{"formula": "gallium zinc oxide (amorphous, 2 Ga per 1 Zn)", "case": "Ga atom (with a share of the trapped electrons; neighbours O at 1.85, 1.90 and 1.93 Å; nearest metal Ga at 2.53 Å; 3.07 Å from the defect) at an O vacancy holding one H (charge -1; as H on metal; the missing O was bonded to 2 Ga and 1 Zn; nearest metals Ga at 1.8 Å, Ga at 1.9 Å, Ga at 3.1 Å, Ga at 3.1 Å and Zn at 3.3 Å)", "xc": "r²SCAN", "remark": "not checked against measurements; a learned potential made the glass; metals trap two of the electrons; without the cell's charged background, about 0.2 eV higher per unit of positive charge; with the core hole its sign may differ", "initial-state Ga 1s binding-energy shift (relative to its element's mean in the defect-free film) [eV]": -0.03, "initial-state Ga 1s binding-energy shift (relative to the same atom without the defect) [eV]": 0.19}
{"formula": "amorphous oxide with a metal composition of In:Ga:Zn = 1:4:1", "case": "Ga atom (bonded to 5 O; 2.79 Å from the defect) at interstitial H (charge +1; as a hydroxyl; nearest metals Ga at 2.4 Å, Ga at 2.4 Å, Ga at 2.8 Å, Zn at 2.9 Å and Ga at 3.0 Å)", "xc": "r²SCAN", "remark": "not checked against measurements; a learned potential made the glass; without the cell's charged background, about 0.2 eV higher per unit of positive charge; with the core hole its sign may differ", "initial-state Ga 1s binding-energy shift (relative to its element's mean in the defect-free film) [eV]": 0.21, "initial-state Ga 1s binding-energy shift (relative to the same atom without the defect) [eV]": 0.05}
{"formula": "indium gallium oxide (amorphous, 1 In per 5 Ga)", "case": "Ga atom (neighbours O at 1.81, 1.83, 1.84 and 1.86 Å; nearest metal Ga at 3.01 Å; 2.16 Å from the defect) at interstitial H (charge +1; as a hydroxyl; nearest metals Ga at 2.2 Å, Ga at 2.5 Å, In at 2.6 Å, Ga at 2.8 Å and Ga at 3.0 Å)", "xc": "r²SCAN", "remark": "not checked against measurements; a learned potential made the glass; without the cell's charged background, about 0.2 eV higher per unit of positive charge; with the core hole its sign may differ", "initial-state Ga 1s binding-energy shift (relative to its element's mean in the defect-free film) [eV]": -0.07, "initial-state Ga 1s binding-energy shift (relative to the same atom without the defect) [eV]": 0.39}
{"formula": "am-InGaZnO₄", "case": "Ga atom (bonded to 5 O; 3.04 Å from the defect) at an O vacancy with one H 2.6 Å away (charge -1; as H on metal; the missing O was bonded to 1 In, 1 Ga and 1 Zn; the metals nearest to the vacant site are In at 1.5 Å, Ga at 1.6 Å, Ga at 2.6 Å, Ga at 3.5 Å and Ga at 3.6 Å)", "xc": "r²SCAN", "remark": "not checked against measurements; a learned potential made the glass; the structure isn't a minimum in HSE06; metals trap two of the electrons, and in HSE06 such forms are almost never as stable as charge +1; without the cell's charged background, about 0.2 eV higher per unit of positive charge; with the core hole its sign may differ", "initial-state Ga 1s binding-energy shift (relative to its element's mean in the defect-free film) [eV]": -0.04, "initial-state Ga 1s binding-energy shift (relative to the same atom without the defect) [eV]": 0.04}
{"formula": "amorphous oxide with a metal composition of In:Ga:Zn = 2:3:1", "case": "Ga atom (bonded to 4 O; to 5 O without the defect; 2.20 Å from the defect) at an O vacancy (charge +2; the missing O was bonded to 2 In and 2 Ga; nearest metals Ga at 2.2 Å, In at 2.4 Å, In at 2.5 Å, Ga at 3.0 Å and Ga at 3.3 Å)", "xc": "r²SCAN", "remark": "not checked against measurements; a learned potential made the glass; without the cell's charged background, about 0.2 eV higher per unit of positive charge; with the core hole its sign may differ", "initial-state Ga 1s binding-energy shift (relative to its element's mean in the defect-free film) [eV]": 0.29, "initial-state Ga 1s binding-energy shift (relative to the same atom without the defect) [eV]": 0.07}
{"formula": "am-Ga₂O₃", "case": "Ga atom (bonded to 5 O; 3.89 Å from the defect) at an O vacancy (charge 0; the missing O was bonded to 3 Ga; nearest metals Ga at 1.4 Å, Ga at 1.5 Å, Ga at 2.8 Å, Ga at 3.2 Å and Ga at 3.3 Å)", "xc": "r²SCAN", "remark": "not checked against measurements; a learned potential made the glass; with the core hole its sign may differ", "initial-state Ga 1s binding-energy shift (relative to its element's mean in the defect-free film) [eV]": 0.36, "initial-state Ga 1s binding-energy shift (relative to the same atom without the defect) [eV]": 0.26}
{"formula": "amorphous oxide with a metal composition of In:Ga:Zn = 1:2:1", "case": "Ga atom (bonded to 4 O; to 5 O without the defect; 3.48 Å from the defect) at interstitial H (charge -1; as H on metal; nearest metals Ga at 1.5 Å, Zn at 2.3 Å, Ga at 3.1 Å, Ga at 3.2 Å and Ga at 3.2 Å)", "xc": "r²SCAN", "remark": "not checked against measurements; a learned potential made the glass; usually not the lowest form at this charge; without the cell's charged background, about 0.2 eV higher per unit of positive charge; with the core hole its sign may differ", "initial-state Ga 1s binding-energy shift (relative to its element's mean in the defect-free film) [eV]": 0.07, "initial-state Ga 1s binding-energy shift (relative to the same atom without the defect) [eV]": 0.22}
{"formula": "gallium zinc oxide (amorphous, 1 Ga per 5 Zn)", "case": "Ga atom (bonded to 4 O; 3.97 Å from the defect) at interstitial H (charge -1; as H on metal; nearest metals Zn at 1.7 Å, Zn at 1.8 Å, Zn at 2.8 Å, Zn at 3.3 Å and Zn at 3.4 Å)", "xc": "r²SCAN", "remark": "not checked against measurements; a learned potential made the glass; usually not the lowest form at this charge; without the cell's charged background, about 0.2 eV higher per unit of positive charge; with the core hole its sign may differ", "initial-state Ga 1s binding-energy shift (relative to its element's mean in the defect-free film) [eV]": -0.42, "initial-state Ga 1s binding-energy shift (relative to the same atom without the defect) [eV]": -0.32}
{"formula": "amorphous In-Ga-Zn oxide (In:Ga:Zn = 3:2:1)", "case": "Ga atom (neighbours O at 1.82, 1.83, 1.85 and 1.92 Å; nearest metal Ga at 2.84 Å), defect-free, quenched sample 7", "xc": "r²SCAN", "remark": "not checked against measurements; a learned potential made the glass", "initial-state Ga 1s binding-energy shift (relative to its element's mean in the defect-free film) [eV]": 0.17}
{"formula": "indium gallium oxide (amorphous, 2 In per 1 Ga)", "case": "Ga atom (bonded to 4 O; to 5 O without the defect; 3.01 Å from the defect) at an O vacancy holding two H (charge +2; as one H on metal and a hydroxyl; the missing O was bonded to 2 In and 2 Ga; nearest metals Ga at 1.9 Å, In at 2.2 Å, In at 2.3 Å, Ga at 3.3 Å and Ga at 3.5 Å)", "xc": "r²SCAN", "remark": "not checked against measurements; a learned potential made the glass; without the cell's charged background, about 0.2 eV higher per unit of positive charge; with the core hole its sign may differ", "initial-state Ga 1s binding-energy shift (relative to its element's mean in the defect-free film) [eV]": 0.31, "initial-state Ga 1s binding-energy shift (relative to the same atom without the defect) [eV]": 0.21}
{"formula": "gallium zinc oxide (amorphous, 1 Ga per 1 Zn)", "case": "Ga atom (bonded to 4 O; 3.55 Å from the defect) at an O vacancy (charge +2; the missing O was bonded to 2 Ga and 1 Zn; nearest metals Zn at 2.0 Å, Ga at 2.2 Å, Ga at 2.9 Å, Zn at 3.3 Å and Ga at 3.5 Å)", "xc": "r²SCAN", "remark": "not checked against measurements; a learned potential made the glass; without the cell's charged background, about 0.2 eV higher per unit of positive charge; with the core hole its sign may differ", "initial-state Ga 1s binding-energy shift (relative to its element's mean in the defect-free film) [eV]": 0.53, "initial-state Ga 1s binding-energy shift (relative to the same atom without the defect) [eV]": 0.31}
{"formula": "indium gallium oxide (amorphous, 1 In per 1 Ga)", "case": "Ga atom (bonded to 4 O; 3.83 Å from the defect) at interstitial H (charge +1; as a hydroxyl; nearest metals In at 2.4 Å, Ga at 2.4 Å, Ga at 2.5 Å, In at 2.6 Å and In at 3.8 Å)", "xc": "r²SCAN", "remark": "not checked against measurements; a learned potential made the glass; without the cell's charged background, about 0.2 eV higher per unit of positive charge; with the core hole its sign may differ", "initial-state Ga 1s binding-energy shift (relative to its element's mean in the defect-free film) [eV]": -0.01, "initial-state Ga 1s binding-energy shift (relative to the same atom without the defect) [eV]": 0.10}